Simulation summary

compound	symmetry	case	theory	remark	result	measured
Ba3SrNb2O9	P-3m1	Si substituting for O (6-fold site), 1 in 18	DFT-r2SCAN	-	energy of substitution 8.8 eV	-
RuCu3Al8	Pm-3m	Si substituting for Al, 1 in 32	r2SCAN+rVV10	-	mean density of states in a window of roughly ±0.4 eV centred on EF 0.367 states/eV per atom	-
Eu2CN2Cl2	C2/m	(010) surface, 10.3 Å thick	DFT-r2SCAN	-	largest on-site spin moment 6.843 μB	-
SrBeAsH	P3m1	-	PBEsol+D3(BJ)	-	conduction-band effective mass 0.64 m_e	-
Mg3La3Cu3As2P4	Cm	-	vdW-DF2	-	computed VBM–CBM gap 0.7 eV	-
K2FeC4O4	Fddd	Ru_{Fe} defect, 1 out of 4	DD-PBE0	-	computed widest DOS gap near the Fermi level EF 5.567 eV; computed HOMO-LUMO energy gap ΔEHL 5.567 eV	-
Mg7In2Ga2	C2/m	-	PET-OMat-S (machine-learned potential)	without LO-TO splitting	highest Γ-point phonon frequency 267 1/cm	-
Ba2AgZn7	P-4m2	Au_{Zn} defect (site 3 of 5), 1 out of 28	optB88-vdW	doubtful: it includes the strain energy of another functional's geometry	energy of substitution -0.8 eV	-
NbAu2	P6/mmm	(11-20) surface, 4.6 Å thick	HISS	-	computed VBM–CBM gap 0.0 eV	-
HgIn4Sb4Se	Cm	-	DFT-PBEsol	-	V/N 34 A^3/atom	-
C3N	Cmmm	V_{C}⁰ defect (site 1 of 2), periodic cell with 32 atoms	r2SCAN+D3(BJ)	-	average nearest-neighbor outward relaxation at the defect site 0.034 angstrom; maximum displacement of a host atom from its unrelaxed position 0.087 angstrom	-
AlB2-type hafnium diboride	-	Zr_{Hf} defect, 1 out of 8	MS-PBEl	doubtful: it includes the strain energy of another functional's geometry	energy of substitution 0.0 eV	-
NaScS2	R-3m	As_{S} defect, 1 out of 14	r2SCAN+D3(BJ)-ATM	-	computed widest DOS gap near the Fermi level EF 1.417 eV; computed HOMO-LUMO energy gap ΔEHL 0.000 eV	-
PtPd3Au2	P4/mmm	(101) surface, 13.6 Å film	DFT-r2SCAN	-	mean distance to the closest neighbouring atom 2.751 angstrom; z_max − z_min of the slab's atomic positions 12.75 angstrom; minimum interatomic distance 2.659 angstrom	-
ScPd12Sn3	P4/mmm	Sc_{Pd}⁰ defect (site 3 of 5), 32-site supercell, all Δμ = 0 relative to the elemental phases	MACE-MPA-0 (machine-learned potential)	-	formation enthalpy -0.6 eV	-
Ba4PtPd2	I-42d	-	BEEF-vdW	-	mean density of states in a window of roughly ±0.4 eV centred on EF 0.551 states/eV per atom	-
Ti5Cu	Cmmm	(100) surface, 4.0 Å thick	DFT-r2SCAN	-	mean density of states in a window of roughly ±0.2 eV centred on EF 1.348 states/eV per atom	-
ZrTaC	C2/m	(110) surface, 12.1 Å thick	r2SCAN+SOC	-	work function φ 2.9 eV	-
Sn2InSbTe5	P21	Hg substituting for Sb, 1 in 4	rVV10	-	energy of substitution 0.9 eV	-
BaLa2MnS5	I4/mcm	Zr_{La} defect, 1 out of 8	DFT-r2SCAN	not the ground state	net spin magnetisation per cell 19 μB; largest on-site spin moment 4.088 μB	-
CuSi2P3	Cm	-	r2SCAN+D4	-	V/N 18 A^3/atom	-
Y2Al3Si2	C2/m	(100) surface, 14.9 Å thick	DFT-PBEsol	-	work function φ 3.7 eV	-
ScInCrF6	C2	F_{i}⁰ defect, periodic cell with 27 atoms	optPBE-vdW	-	net spin magnetisation per cell 11 μB; largest on-site spin moment 3.660 μB	-
Rh3Cu	I4/mmm	(100) surface, 9.3 Å thick	HSE03	doubtful: it includes the strain energy of another functional's geometry	γ_surf 2.2 J/m2	-
Pd3AgCu2Au2In4	P3m1	-	DFT-PBEsol	-	mean density of states in a window of roughly ±0.4 eV centred on EF 0.319 states/eV per atom	-
SrMg4Ag2	P42/mnm	-	DFT-PBEsol	-	bulk modulus K 44 GPa	-
Pd2AgSn4	R-3m	-	DFT-PBEsol	-	lowest optical phonon frequency at Γ (imaginary shown as negative) 46.31 1/cm	-
MgSc2Hf	R-3m	(11-20) surface, 11.1 Å thick	r2SCAN+SOC	-	γ_surf 1.4 J/m2	-
zinc-blende aluminum nitride	-	Co_{Al} defect, 1 out of 27	PBEsol+U	-	computed widest DOS gap near the Fermi level EF 1.837 eV; computed HOMO-LUMO energy gap ΔEHL 0.000 eV	undoped AlN (zinc blende, F-43m): band gap = 5.34 eV (indirect)
Co4Cu	R-3m	-	DFT-r2SCAN	without LO-TO splitting	highest Γ-point phonon frequency 277 1/cm	-
Sc2Ni2Si	Immm	(100) surface, 7.8 Å thick	DFT-HSE06	doubtful: the k-mesh, or the interpolation on it, may be too coarse	mean density of states in a window of roughly ±0.2 eV centred on EF 0.578 states/eV per atom	-
MoRh4Pt4	I4/mmm	-	MACE-MPA-0 (machine-learned potential)	-	ΔEf -0.2 eV atom⁻¹	-